Calculated properties

[r²SCAN+SOC] monoclinic K2BaCd2Te4 (C2/m, No. 12): spin splitting of the valence band = 0.00 meV, coefficient α of the SOC-induced valence-band spin splitting = 0.00 eV Å, SOC-induced conduction-band spin splitting = 0.00 meV, spin-splitting strength α in the conduction band = 0.00 eV Å
[DFT (r2SCAN)] Sr2YInS5 (Cmc21): per-atom electron population of the occupied Y(4d) states = 1.8, per-atom electron population of the occupied In(5s) states = 0.9, VBM-referenced center of mass of the occupied In 5s partial DOS = -6.19 eV, per-atom electron population of the occupied In(5p) states = 1.6, per-atom electron population of the occupied S(3p) states = 5.0, VBM-referenced center of mass of the occupied S 3p partial DOS = -1.66 eV
[r²SCAN+U] trigonal Li2CrO2F (P-3m1, No. 164): electric field gradient Vzz at Li = 0.032 ×10²¹ V/m², ηQ(Li) = 0.36, abs(CQ) for Li = 0.031 MHz, Li NQR frequency ν_NQR (highest line) = 0.016 MHz, electric field gradient Vzz at Cr = -0.28 ×10²¹ V/m², ηQ(Cr) = 0.15
[r²SCAN+rVV10] monoclinic AlSb2S4Cl (C2/m, No. 12): distance to the convex hull = 23 meV/atom, cohesive energy (E_coh) = 3.62 eV per atom, mass density = 3.96 g cm⁻³, E_form (SOC) = -0.745 eV per atom
[r²SCAN+rVV10] C12H18F4O6 (P21212): dNN(H–O) = 0.98 angstrom, dNN(C–H) = 1.09 angstrom, dNN(C–O) = 1.21 angstrom, dNN(C–F) = 1.36 angstrom
[r²SCAN+rVV10] monoclinic RbYCuSe3 (P21/m, No. 11): dNN(Cu–Se) = 2.41 angstrom, dNN(Y–Se) = 2.83 angstrom, dNN(Rb–Se) = 3.41 angstrom
[DFT (r2SCAN)] orthorhombic CuPtRhS4 (Imma, No. 74): stiffness coefficient c11 = 178 GPa, stiffness coefficient c12 = 77.8 GPa, stiffness coefficient c13 = 83.6 GPa, stiffness coefficient c22 = 194 GPa, stiffness coefficient c23 = 84.0 GPa, stiffness coefficient c33 = 181 GPa
[r²SCAN+rVV10] CuSn2As3 (Cc): shear modulus = 32.5 GPa, E-modulus = 83.8 GPa, Poisson coefficient = 0.29, mass density = 5.77 g cm⁻³, bulk modulus −V(∂P/∂V) = 65.6 GPa, A^U = 0.64
[DFT (r2SCAN)] MgZn7O8 (Cm): stiffness coefficient c44 = 41.6 GPa, stiffness coefficient c55 = 39.8 GPa, stiffness coefficient c66 = 39.9 GPa, stiffness coefficient c15 = 0.0 GPa, stiffness coefficient c25 = -0.3 GPa, stiffness coefficient c35 = 0.2 GPa
[DFT (r2SCAN)] monoclinic BaIr2P2 (C2/c, No. 15), recoil-free γ-ray resonance absorption by iridium-193: Ir isomer shift relative to Ir metal = 0.11 mm/s
[r²SCAN+rVV10] LiSrIn2Cl5 (Cmc21): atomic volume = 27 Å³/atom
[GW (G0W0@r²SCAN)] orthorhombic PtP2O6 (Pmna, No. 53): calculated band gap Eg = 5.6 eV